Computed values

Calculations on C2H4/freestanding 1L-MoS2 with V_S in the top S plane at a concentration of 1 per 16 sites of that plane (coverage 0.72 per nm², intact) with RPBE-D3//r2SCAN+rVV10 (remark: not checked against measurements) yield an adsorption energy (negative if bound) of -0.28 eV. Calculations on the gas-phase dissociative ionization e⁻ + SiF3(dmae) → SiF3⁺ + dmae + 2 e⁻ (dmae: 2-dimethylaminoethoxo) with B2GP-PLYP-D3(BJ)//ωB97X-D3(BJ) (remark: not checked against measurements) yield a thermochemical threshold energy at 0 K of 14.73 eV. Calculations on the reaction HfCp2Cl2 → C10H9Cl2Hf* + H* (by C-H scission; HfCp2Cl2 = dichlorobis(cyclopentadienyl)hafnium) at a full inhibitor layer of bis(dimethylamino)dimethylsilane (bound by SiMe2(NMe2)2 → SiC4H12N* + C2H6N*; 1.3 per nm²) on bare W(110) (1.48 nm² cell, gas at 10 Pa) with transition-state theory on r2SCAN+rVV10 (remark: not checked against measurements; the inhibitors move aside, over an unknown barrier; with estimated vibrations) yield a Arrhenius activation energy of the reaction from the adsorbed state (250 °C) of 1.23 eV, a log10 of the prefactor of the reaction from the adsorbed state in s⁻¹ (250 °C) of 12.0, a log10 of the rate constant of the reaction from the adsorbed state in s⁻¹ (250 °C) of 0.1, a log10 of the reverse rate constant in s⁻¹ (250 °C) of 1.6 and a log10 of the reaction probability per collision (250 °C) of -14.2. With hybrid DFT (HSE06), we obtain for chromium replacing silicon (CrSi) in zinc-blende GeSi (space group F-43m) (remark: unreliable, as a larger cell changes the relaxation energy greatly; this method missed its lab check on levels) a mean phonon energy (hole capture at charge -1) of 28 meV. With r2SCAN+rVV10//rev-vdW-DF2, we obtain for SiH2N(CH3)2 adsorbed on Mo(321) (remark: the same calculation in rev-vdW-DF2 missed its lab check) a formation energy (against CH4(g), NH3(g), SiH4(g) and H2(g)) of -1.44 eV. Calculations on sodium replacing hafnium (NaHf) in monoclinic HfO2 (space group P2_1/c) (net spin 3 μB at charge +2 and 2 μB at charge +1) with HISS + one-dimensional multiphonon theory with HSE06 coupling (remark: the spin is unsure; the same atoms are lower as another defect; the host also self-traps holes; from an extrapolated curve; such values missed their lab check badly, and real capture can be far faster) yield a direct multiphonon capture cross-section at 300 K (hole capture at charge +1) of 2e-17 cm². Calculations on [Zr(OH)6]²⁻ in aqueous solution (octahedral, singlet) with B3LYP-D4/C-PCM with no outer waters yield a highest harmonic wavenumber of 3831 cm-1. Calculations on the reaction Si-C + H2 → Si-H + H-C of one molecule with one Si-C bond in hydrogenated amorphous silicon carbide (a-SiC:H, 42 at.% H, Si40C44H60 cell) (at one 2.1 Å bond picked for a low product, with the attacked Si bonded to 4 C, and the leaving C to 4 Si at angles of 98°, 109° and 128° to the bond) with PBE0-D3(BJ) on r2SCAN+rVV10 geometries (remark: barely checked against measurements; the glass is a bond-switching model; other bonds change too; probably about 0.2 eV too low, to judge by coupled cluster on molecules) yield a transition-state energy (relative to the free gas and the empty glass) of 1.94 eV and an activation barrier (from the molecule's lowest state beside the bond) of 1.18 eV. With ωB97M-V/SMD//B3LYP-D4, we obtain for the Si-H cleavage reaction between F⁻(aq) and the Si(GeH3)2F-H cluster model of SiGe (3 further explicit waters, etchant at 1 mol/L, associative path) (remark: this method missed its lab check; the change with temperature is unreliable) a Gibbs energy barrier at 80 °C (largest rise from the reactants or any minimum reached first) of 108.1 kJ/mol and a log10 of the Eyring rate per bond in s⁻¹ (80 °C, 1 mol/L of etchant) of -3.1. Calculations on a Ti atom (bonded to 5 N at 2.05 to 2.16 Å and 1 Cl at 2.43 Å; bonded to the added Cl; in the electrode's outer plane) at interstitial Cl (2.3 Å into the amorphous HfO2 from the electrode's outer plane) in a stack of TiN(001)/a-HfO2/TiN(001) (+5.2 O/nm²) with r2SCAN ΔSCF (remark: atoms' shifts narrowly missed their lab check; one small model of the interface; the stack has a lower, rebuilt form; includes a wider rearrangement of the stack) yield a core-level Ti 2p binding-energy shift (relative to the same atom without the defect) of -0.19 eV. Calculations on a vacancy of P in zinc-blende InP (space group F-43m) (charge +2, spin 1/2, about C3v symmetry, nucleus: In with 4 P at 2.55 to 2.59 Å, 3.99 Å from the atom with the most spin, mean of 3 alike) with hybrid DFT (HSE06) (remark: this charge is never the stable one; the isotropic part lacks core polarization) yield a principal ¹¹⁵In hyperfine value (smallest in size) of 15.9 MHz, a principal ¹¹⁵In hyperfine value (middle in size) of 16.3 MHz and a principal ¹¹⁵In hyperfine value (largest in size) of 22.1 MHz. With transition-state theory on optB88-vdW//r2SCAN+rVV10, we obtain for the reaction O-H* + Ru(acac)3 → O-Ru(acac)2* + Hacac (Ru(acac)3 = tris(acetylacetonato)ruthenium) on amorphous Ta2O5 with 4.7 OH per 100 Å² of surface (1.27 nm² cell, gas at 10 Pa) (remark: not checked against measurements; one patch of a glass that a learned potential made; the slab has a lower form) a Arrhenius activation energy of desorption of the gaseous product (250 °C) of 1.70 eV and a log10 of the rate constant of desorption of the gaseous product in s⁻¹ (250 °C) of 1.9. Calculations on a substitutional Cl impurity at the Al site in Al8Mo3 (space group C2/m) (Wyckoff 4i Al site, nearest atom Al at 2.65 Å, cell angle β = 101°) with DFT-PBEsol (remark: not checked against measurements) yield a formation energy relative to that of Cl's most stable site (extreme Al-rich limit, where a native defect costs no energy) of 2.96 eV, a formation energy relative to that of Cl's most stable site (extreme Mo-rich limit, where a native defect costs no energy) of 0.66 eV and a formation energy relative to that of Cl's most stable site (chemical potentials midway between their two extremes) of 1.29 eV. With LAK on r2SCAN geometries, we obtain for an O atom (bonded to 4 In at 2.15 to 2.32 Å) in amorphous mixed oxide of indium, gallium and zinc in the atomic proportions 10:1:1 (defect-free, quenched sample 3) (remark: such values missed their lab check; a learned potential made the glass) a quadrupole coupling C_Q of ¹⁷O of -2.65 MHz. With DFT (r2SCAN), we obtain for a Zn atom (with a share of the trapped electrons; neighbours O at 1.95, 1.95 and 2.04 Å; nearest metal Zn at 2.51 Å; 1.44 Å from the defect) at an O vacancy (charge 0; the missing O was bonded to 1 In, 1 Ga and 2 Zn; nearest metals Zn at 1.4 Å, Zn at 1.7 Å, In at 2.3 Å, Ga at 2.7 Å and Ga at 3.1 Å) in a-InGaZnO4 obtained at a quenching rate of 3 K ps⁻¹ (remark: a learned potential made the glass; includes a lasting rearrangement of the glass) a gain of s electrons in the atom's sphere (relative to the same atom without the defect) of 0.08. With DFT-PBEsol, we obtain for vacancy-compensated Mg-doped Pca2₁ ZrO2, Mg on 6.25% of cation sites and vacancies on 3.12% of O sites (stress-free, one quasi-random Zr30Mg2O62 cell, uniform polarization reversal with the polar and spacer layers swapping roles) (remark: not checked against measurements) a switching barrier of 29.2 meV per formula unit, an energy of the reversed state relative to the start, with the dopants left in place of 25.6 meV per formula unit and a spontaneous polarization (half the charge switched along c) of 43.7 μC/cm².